{"formula": "trigonal platinum niobium sulfide Pt₃Nb₂S₈", "sg": "P3̄m1", "xc": "rVV10", "remark": "doubtful", "reciprocal of the direction-averaged inverse hole effective mass [mₑ]": 1.881}
{"formula": "rhombohedral HfGaAlMgO₆", "sg": "R3", "xc": "EV93", "computed VBM–CBM gap [eV]": 5.1}
{"formula": "Cs3VO4", "sg": "Imm2", "xc": "LDA+U", "remark": "doubtful", "reciprocal of the direction-averaged inverse hole effective mass [mₑ]": 4.118}
{"formula": "tetragonal V-Ru compound V₅Ru", "sg": "P4/mmm", "xc": "DFT-PBEsol", "remark": "without LO-TO splitting", "top zone-centre optical mode [cm⁻¹]": 321}